First-principles data

formula, symmetry, case, functional, remark, result
CsMoO3, "P2_1/m, #11", -, BLYP, -, highest spin moment of any atom 0.829 μB
In4GaTe5, "Immm, #71", "(100) surface plane, t_film = 8.6 Å", MS1, -, work function φ 4.5 eV
Mo8CP3, P422, -, mBEEF, doubtful: it includes the strain energy of another functional's geometry, formation energy referenced to the I4/mcm phases of Mo2P and Mo2C 40.81 meV atom⁻¹
Ta3Si5C8, "P3m1, #156", "Nb on the Ta site (NbTa) (site 1 of 3), 11.1% Nb-doped", HSEsol, -, density of states within about 0.4 eV of the Fermi energy 0.217 states/eV per atom